Q: What does DFT (r2SCAN) give for Co3Al intermetallic [Pmmn, orthorhombic]?
A: The volume per atom is 11 Å³/atom.